First-principles data

crystal & space group & case & measured & method & remark & result \\
\hline
Bi$_2$Te$_3$ & - & 2D form, in-plane strain: +1.5%, biaxial & - & DFT-PBE & - & lowest zone-center optical phonon frequency (negative if imaginary) 35.05 cm-1 \\
Bi2AlFeO6 & R3 & - & - & SevenNet-l3i5 (machine-learned potential) & - & lowest zone-center optical phonon frequency (negative if imaginary) 81.84 cm-1 \\
In$_2$PSb & P$\bar{4}$m2 & - & - & DFT (r2SCAN) & - & lowest zone-center optical phonon frequency (negative if imaginary) 50.82 cm-1 \\
MgInAlO$_4$ & R3m & under uniaxial strain of +2% in the [1$\bar{1}$00] direction, other dimensions fixed & - & DFT-PBEsol & - & lowest zone-center optical phonon frequency (negative if imaginary) 117.0 cm-1 \\
YGa$_2$N$_3$ & Immm & - & - & DFT-PBE & - & lowest zone-center optical phonon frequency (negative if imaginary) -258.8 cm-1 \\
wurtzite SiGe & P6$_3$mc & biaxially strained by -1.6% in the (0001) plane & - & PET-OMat-S (machine-learned potential) & - & lowest zone-center optical phonon frequency (negative if imaginary) 72.37 cm-1 \\
BaSrTi2O6 & Amm2 & - & Ba0.5Sr0.5TiO3 (alloy, Pm-3m): electronic permittivity 5.37 (298 K, square of refractive index, film deposited at 0% OMR, refractive index squared); Ba0.5Sr0.5TiO3 (alloy, perovskite, Pm-3m): refractive index 2.19 (film, at 850 nm, average over 800-900 nm, Swanepoel envelope) & DFT-PBEsol & - & lowest zone-center optical phonon frequency (negative if imaginary) -65.45 cm-1; one-third of the trace of the high-frequency dielectric tensor 6.274; long-wavelength index of refraction (isotropic average) 2.505 \\
SrHfMoO$_6$ & F$\bar{4}$3m & - & - & DFT-PBE & - & lowest zone-center optical phonon frequency (negative if imaginary) -75.55 cm-1; one-third of the trace of the high-frequency dielectric tensor 6.063 \\
NbS2F & Amm2 & - & - & SevenNet-0 (machine-learned potential) & - & lowest zone-center optical phonon frequency (negative if imaginary) -161.5 cm-1 \\
MgZnSeTe & Pmm2 & +0.5% biaxial strain in the (001) plane & - & DFT-PBEsol & - & lowest zone-center optical phonon frequency (negative if imaginary) 54.89 cm-1 \\
ZrPI & P3m1 & - & - & PET-MAD-S 1.6+D3(BJ) (machine-learned potential) & - & lowest zone-center optical phonon frequency (negative if imaginary) 95.52 cm-1 \\
SnO & Pmn2$_1$ & - & - & PBE+D3(BJ) & - & lowest zone-center optical phonon frequency (negative if imaginary) 95.77 cm-1 \\
Cd$_4$S$_2$SeTe & P3m1 & - & - & DFT (r2SCAN) & - & lowest zone-center optical phonon frequency (negative if imaginary) 24.60 cm-1 \\
RuPdSi$_2$ & P2$_1$ & - & - & SevenNet-l3i5 (machine-learned potential) & - & lowest zone-center optical phonon frequency (negative if imaginary) 91.85 cm-1 \\
TiSi & Cmmm & biaxially strained by +4.5% in the (001) plane & - & DFT (r2SCAN) & - & lowest zone-center optical phonon frequency (negative if imaginary) 132.1 cm-1 \\
vacancy-ordered double perovskite Cs$_2$TeCl$_6$ & Fm$\bar{3}$m & -1.5% axial strain in the [110] direction & - & DFT-PBEsol & - & lowest zone-center optical phonon frequency (negative if imaginary) 42.47 cm-1; one-third of the trace of the high-frequency dielectric tensor 3.414; long-wavelength index of refraction (isotropic average) 1.848 \\
LaAuAl$_3$ & I4mm & under 6 GPa & - & MACE-MPA-0 (machine-learned potential) & - & lowest zone-center optical phonon frequency (negative if imaginary) 78.54 cm-1 \\
TiLi2Al & Fm-3m & - & - & RPBE & - & lowest zone-center optical phonon frequency (negative if imaginary) 231.1 cm-1 \\
LiInSe$_2$ & P$\bar{4}$m2 & - & - & MACE-MPA-0+D3(BJ) (machine-learned potential) & - & lowest zone-center optical phonon frequency (negative if imaginary) 52.35 cm-1 \\
PtS & P42/mmc & +0.75% biaxial strain in the (001) plane & - & GFN1-xTB (tight binding) & doubtful: it relaxed to a cell whose proportions differ from the given one's by over 8% & lowest zone-center optical phonon frequency (negative if imaginary) 76.29 cm-1 \\
Cd$_2$SSe & P$\bar{4}$m2 & - & - & PET-OMat-S (machine-learned potential) & - & lowest zone-center optical phonon frequency (negative if imaginary) 48.09 cm-1 \\
trigonal Mg$_3$Sb$_2$ & - & biaxially strained by -0.5% in the (11$\bar{2}$0) plane & - & DFT-PBEsol & - & lowest zone-center optical phonon frequency (negative if imaginary) 75.58 cm-1 \\
tetragonal LiInO$_2$ & - & -1% axial strain in the [001] direction & - & PET-OMAD-S (machine-learned potential) & - & lowest zone-center optical phonon frequency (negative if imaginary) 132.9 cm-1 \\
AlGa$_2$P$_2$As & Imm2 & - & - & DFT-PBE & - & lowest zone-center optical phonon frequency (negative if imaginary) 84.14 cm-1 \\
ScInN$_2$ & R$\bar{3}$m & biaxially strained by +1% in the (10$\bar{1}$0) plane & - & PET-OMAD-S+D3(BJ) (machine-learned potential) & - & lowest zone-center optical phonon frequency (negative if imaginary) 144.4 cm-1 \\
InGaPSb & P3m1 & at 6 GPa & - & PET-OMAD-S+D3(BJ) (machine-learned potential) & - & lowest zone-center optical phonon frequency (negative if imaginary) 25.11 cm-1 \\
BO2N & - & sheet, +1% uniaxial strain in its plane, at right angles to a shortest lattice vector & - & DFT-PBEsol & - & lowest zone-center optical phonon frequency (negative if imaginary) 201.3 cm-1 \\
CdZn$_5$As$_4$ & P$\bar{4}$2m & - & - & PET-OMat-S (machine-learned potential) & - & lowest zone-center optical phonon frequency (negative if imaginary) -43.01 cm-1 \\
LiFeN & P6$_3$mc & +0.75% axial strain in the [0001] direction & - & MACE-MPA-0 (machine-learned potential) & doubtful: it relaxed to a cell whose proportions differ from the given one's by over 8% & lowest zone-center optical phonon frequency (negative if imaginary) 20.31 cm-1 \\
TiO$_2$-II & - & biaxially strained by -1.5% in the (010) plane & unstrained TiO2 (phase not stated): refractive index 2.7 (in the visible); unstrained TiO2 (rutile, P42/mnm): electronic permittivity 7.37 (weighted mean over directions) & DFT-PBE & - & lowest zone-center optical phonon frequency (negative if imaginary) 145.0 cm-1; one-third of the trace of the high-frequency dielectric tensor 7.328; long-wavelength index of refraction (isotropic average) 2.707 \\
monoclinic AlCl₃ & C2/m, no. 12 & pressurized to 1 GPa & AlCl3 (C2/m) at ambient pressure: refractive index 1.56 (at 589 nm) & PBE+D3(BJ) & - & lowest zone-center optical phonon frequency (negative if imaginary) 118.2 cm-1; one-third of the trace of the high-frequency dielectric tensor 3.224; long-wavelength index of refraction (isotropic average) 1.796 \\
WC-type MoN & P$\bar{6}$m2 & - & - & DFT-PBE & - & lowest zone-center optical phonon frequency (negative if imaginary) 479.6 cm-1 \\